First-principles data

hybrid DFT (HSE06) run on Cd5MgS4Se2 (Pmm2, #25) finished: theoretical band gap = 2.17 eV
r2SCAN0 run on InScGe2O7 (C2, #5), on the lattice of YScGe2O7 finished: theoretical band gap = 5.63 eV
DFT (r2SCAN) run on RhIn2 (Fm-3m, #225), on the lattice of AuIn2 finished: lowest optical phonon at the zone centre (negative if imaginary) = 111.2 cm⁻¹, electron-phonon coupling constant λ = 0.455, electrons' mean free path at 300 K = 8.854 nm
DFT (LDA) run on In2PSb (R3m) finished: volume = 29.2 Å³/atom
BLYP run on MgCuO2 (P4/mmm, #123) finished: density of states within about 0.2 eV of the Fermi level = 0.185 states/eV per atom, mean Fermi velocity = 6.334 10⁵ m/s, elastic constant C11 = 324.3 GPa, elastic constant C12 = 199.5 GPa, elastic constant C13 = -2.96 GPa, elastic constant C33 = 211.7 GPa
r2SCAN+SOC run on Cd2Hg4STe5 (P3m1, #156), +0.5% uniaxial strain along [1-100] finished: energy relative to the unstrained cell = 0.098 meV/atom, uniaxial stress, positive in tension = 0.188 GPa
DFT (r2SCAN) run on SnSi7 (Pmm2), on the lattice of GeSi7 finished: mean distance to the nearest neighbour = 2.335 Å, mean distance from the Sn site to its 4 nearest neighbours = 2.507 Å
hybrid DFT (HSE06) run on CaMgSn (Pnma, #62) finished: density of states within about 0.4 eV of the Fermi level = 0.091 states/eV per atom